EAM (force field) gives PdNiAu₆ (space group I4/mmm) a lowest optical phonon at the zone centre (negative if imaginary) of 60.89 cm⁻¹.
HSE12s gives CoAl2 (space group Fm-3m) a volume of 14.4 Å³ per atom.